Calculated properties

Compound  Symmetry  System  Method  Remark  Result
InS  P63/mmc  -  r²SCAN+rVV10  -  maximum phonon wavenumber 325 cm⁻¹; highest LO phonon frequency at Γ 316 cm⁻¹; average phonon frequency 183 cm⁻¹; Debye temperature from the mean phonon frequency 351 K; maximum phonon gap width Δω_max 91 cm⁻¹; zero-point energy 34.1 meV/atom
Sr4SeS3  P4/mmm, #123  holes  HSE06 + SOC  -  max. power factor/τ (Seebeck magnitude ≥ 100 μV/K, T = 600 K) 12 ×10¹⁰ W/(m K² s)
RuFeTiGe  F-43m, #216  -  r2SCAN meta-GGA  -  static relative permittivity 55.0
VSrO3  I4/mcm, #140  -  r²SCAN+U  -  formation enthalpy -2.95 eV/atom
HgMg3Se4  Pmn2_1, #31  -  r²SCAN and r²SCAN+rVV10  signs depend on the cell's orientation  lattice-mediated part of the Pockels coefficient r33 -1.22 pm/V; lattice-mediated part of the Pockels coefficient r13 1.03 pm/V; lattice-mediated part of the Pockels coefficient r51 0.68 pm/V; lattice-mediated part of the Pockels coefficient r23 0.60 pm/V; lattice-mediated part of the Pockels coefficient r42 0.49 pm/V
Sr2Cu(SeO3)2Cl2  P21/c  -  r²SCAN and HSE06  -  highest infrared-active longitudinal optical mode frequency 865 cm⁻¹
FeSn(PO4)2  P21/m  at 600 K  r²SCAN+U  -  third-order force as a percentage of the second-order force for classical thermal displacements 18; percentage of the inverse lifetime of heat-carrying phonons due to four-phonon collisions 14; tunnelling contribution as a percentage of thermal conductivity 14
PbP7  P2_1/c, #14  -  r²SCAN + SOC  The undoped crystal's own electrons and holes change the coefficient by 10 μV/K or more up to 10¹⁸ per cm³ at 900 K, and the second set's often at heavier doping and lower temperature too. Those values hang on the gap, and on giving electrons and holes the same relaxation time. r2SCAN usually makes a gap too narrow. HSE06 gives these bands a gap of 1.21 eV  intrinsic carrier density at 600 K 1.8e+16 per cm³; intrinsic carrier density at 900 K 6.8e+17 per cm³